DFT results

| Crystal | Symmetry | System | Theory | Remark | Result | experiment |
|---|---|---|---|---|---|---|
| hexagonal Ge$_{2}$Sb$_{2}$Te$_{5}$ | P$\bar{3}$m1 | electrons in the conduction band | HSE06 + SOC | - | highest power factor over relaxation time (300 K) 32 ×10¹⁰ W/(m K² s); highest power factor over relaxation time (600 K) 85 ×10¹⁰ W/(m K² s); highest power factor over relaxation time (900 K) 130 ×10¹⁰ W/(m K² s) | - |
| Ti$_{5}$WMn$_{4}$ | P4/mmm | - | r2SCAN | - | hydrostatic bulk modulus 83.7 GPa | - |
| MnTiV$_{2}$O$_{6}$ | P1 | - | r2SCAN + SOC | - | magnetic anisotropy constant 0.048 MJ/m³; magnetic anisotropy energy 0.010 meV per magnetic atom | - |
| Cs$_{2}$Ag(CO$_{3}$)$_{2}$ | C2/m | - | r2SCAN shifted to the HSE06 gap | - | refractive index at 589 nm 1.57 | - |
| RhHg$_{2}$ | P4/mmm | - | r2SCAN | - | width of hyperbolic range 0.00 eV | - |
| YPt$_{3}$Al$_{9}$ | R32 | - | r2SCAN | - | electrons outside the atoms per formula unit 0.56 | - |
| As2Se3 | C2/m | As vacancy, site 4i at 0.12 0 0.43 | HSE06 | further charges may be stable | transition level above valence band (+1/-3) 0.55 eV; transition level below conduction band (+1/-3) 0.46 eV | - |
| dwornikite (NiSO$_{4}$·H$_{2}$O) | - | at a temperature of 300 K | r2SCAN+U | - | median free path (heat carriers) 21 nm; median lifetime (heat carriers) 7.3 ps | - |
| Na$_{2}$CuHgBr$_{6}$ | P1 | - | r2SCAN+U+rVV10 | - | field gradient Vzz (Hg) -38.6 ×10²¹ V/m²; field gradient's asymmetry (Hg) 0.09 | - |
| amorphous In2O3 | - | interstitial Ni, mean over sites | HSE06 | this method missed its lab check; a learned potential made the glass; only 2 of 6 sites gave a value | vertical level above valence band (charge +4 to +3) 1.28 eV; vertical level below conduction band (charge +4 to +3) 0.88 eV | - |
| BaAuAlSn$_{2}$ | I4mm | 197Au Mössbauer resonance | r2SCAN | - | quadrupole splitting (Au) -1.09 mm/s; field gradient Vzz (Au) -10.2 ×10²¹ V/m²; field gradient's asymmetry (Au) 0.00 | - |
| Sr3Mn2O7 | I4/mmm | - | r2SCAN | - | Neel temperature 102 K; mean field temperature 225 K; Curie Weiss temperature -321 K; magnon bandwidth 38 meV; fastest magnon speed 14 km/s | Néel temperature = 160 K (n=2 Ruddlesden-Popper, neutron powder diffraction) |